crystal; space group; functional; result
Cu2O3; #167; r2SCAN+U; total magnetic moment per atom 0.00 Bohr magnetons per atom
HfMgLi2O4; #119; HSE06; calculated band-gap energy 5.25 eV